- ordered Na0.4K0.6Br (C2/m): rev-vdW-DF2 (remark: doubtful: it includes the strain energy of another functional's geometry) formation enthalpy -1.96 eV per atom
- Li6TePo2 (Immm): optB88-vdW formation enthalpy -1.00 eV per atom
- In3B4P4As3 (R3m): r²SCAN+SOC (remark: doubtful: it includes the strain energy of another functional's geometry) formation enthalpy 0.07 eV per atom
- Rb2SBr4I2 (C2/m): DFT (PBEsol) formation enthalpy -0.93 eV per atom
- Zr2NiSi2 (Immm): hybrid DFT (HSE06) formation enthalpy -0.97 eV per atom
- Co4P4SeS3 (R3): PET-OMat-S (machine-learned potential) formation enthalpy -0.53 eV per atom
- MnBi2O6 (P-31m): rMS-RPBEl (remark: not the ground state) formation enthalpy -0.81 eV per atom
- CsH2I (Pmmn): DFT (PBEsol) formation enthalpy -0.85 eV per atom
- FrInS2 (C2/c): DFT (PBEsol) formation enthalpy -0.91 eV per atom
- BiSb3Se2Te4 (R3m): r²SCAN+rVV10+SOC (remark: doubtful: it includes the strain energy of another functional's geometry) formation enthalpy -0.20 eV per atom
- TaAgGa (P4/nmm): DFT (PBEsol) formation enthalpy -0.02 eV per atom
- Sr2AlGa3S4Se4 (Pm): r²SCAN+D4 formation enthalpy -1.40 eV per atom